Computed values

[EAM (force field)] AgMo5 (P2/m), -1% [001] uniaxial strain: volume = 16.1 Å3/atom